Computed values

the surface reaction HCOOH(ads) + Cl(ads) → HCOO(ads) + HCl(ads) on Mo(110) bearing 5.3 preadsorbed Cl per nm² (1.12 nm² of surface per periodic cell) was studied in r2SCAN+rVV10//rev-vdW-DF2 (remark: the same calculation in rev-vdW-DF2 missed its lab check on clean surfaces' barriers; only an estimate, as no saddle converged), where its coverage-induced shift of the transition-state energy from its clean-surface value, both relative to the gas phase equals 0.73 eV.
the reaction Ru(chd)(CO)3* → Ru(CO)3* + chd* on Ru(0001) precovered with 10.1 H per nm² (1.59 nm² cell, chd: 1,3-cyclohexadiene) was studied in rev-vdW-DF2 (remark: this method missed its lab check on clean surfaces' barriers; the barrier may be too high, as the path starts above the reactants' lowest state; the search may have missed a lower arrangement of the layer; only an estimate, as no saddle converged; the clean surface's value is doubtful), where its coverage-induced shift of the transition-state energy from its clean-surface value, both relative to the gas phase equals 0.56 eV.